{"compound": "NiCu2In", "space_group": "P4/mmm", "system": "Sn substitutional on In, 1 in every 8 substituted", "method": "PET-OMat-S (machine-learned potential)", "substitutional energy [eV]": -0.08}
{"compound": "MgRh4Zn2In", "space_group": "P4/mmm", "system": "Al substitutional on Mg, 1 in every 4 substituted", "method": "SevenNet-0 (machine-learned potential)", "substitutional energy [eV]": -1.17}
{"compound": "MnNiN2", "space_group": "I-42d", "system": "Al substitutional on Ni, 1 in every 8 substituted", "method": "SevenNet-0 (machine-learned potential)", "substitutional energy [eV]": -1.91}
{"compound": "Cu2CdSnSe2Te2", "space_group": "Fmm2", "system": "I substitutional on Te, 1 in every 8 substituted", "method": "rev-vdW-DF2", "remark": "doubtful: it includes the strain energy of another functional's geometry", "substitutional energy [eV]": -0.22}